NH₂/NH-terminated β-Si₃N₄(101̄0) (4.5 NH₂/nm², 4.5 NH/nm²), etch step (*N)3Si(NH2) + HCl(g) → (*N)2SiCl(NH2) + *NH (HCl breaking the Si-N back bond), simulation cell of 1.32 nm² / HSE06-D3(BJ)//r2SCAN+rVV10 with a ωB97M-V cluster correction (remark: r2SCAN+rVV10 missed its lab check on barriers; a higher saddle may lie on the way; a proton is already shared or passed in the adsorbed state; the saddle covers only a later part of the step) / activation barrier (from the adsorbed state) 2.29 eV
a-SiBCN (8 at.% H, Si₂₈B₂₄N₅₄C₈H₁₀ supercell), reaction B-C + HBr → B-Br + H-C of one molecule with one B-C bond, at one 1.63 Å bond picked for a low transition state, with the attacked B bonded to 2 N and 1 C, and the leaving C to 3 B and 1 Si at angles of 99°, 117° and 120° to the bond, in the product / r2SCAN+rVV10 (remark: the glass is a bond-switching model; the molecule splits at another bond first) / distance from the attacked B to the leaving C 2.87 Å / distance from the attacked B to the molecule's Br 1.97 Å / distance from the molecule's Br to the transferred H 2.84 Å / distance from the leaving C to the transferred H 1.10 Å
hexagonal Ti [P6₃/mmc], vacancy-mediated Hf diffusion, substitutional on the Ti site, paired with V_Ti / PBEsol on r2SCAN geometries (remark: not checked against measurements; a structure wasn't relaxed in its final electronic state) / migration barrier (within the (001) plane) 0.53 eV / upper bound on the migration barrier (in all three dimensions) 0.53 eV / top of the highest hop in which the guest moves (above the lowest guest-vacancy pair) 0.31 eV / solute-vacancy binding energy (positive if they attract) 0.10 eV
atomic H adsorbed on Al-terminated RuAl(100) precovered with 22.3 O per nm², 1.07 nm² cell / rev-vdW-DF2 (remark: the surface itself rearranges; may include a further rebuilding of the surface) / net Bader charge on the adsorbate -0.18 e / work function change on adsorption 0.01 eV / highest harmonic wavenumber of the adsorbate 1895 cm-1